| crystal | space group | system | method | result |
|---|---|---|---|---|
| Ca1 Ga2 S4 | Cccm | ε_[100] = +1.5%, uniaxial | PBEsol | energy relative to the unstrained cell 1.735 meV/atom; uniaxial stress, positive in tension 1.844 GPa |
| I3 S2 Sb1 Sn2 | Cmcm | biaxial ε∥ = +2%, (010) plane | rev-vdW-DF2 | energy relative to the unstrained cell 4.859 meV/atom; mean in-plane stress, positive in tension 1.280 GPa |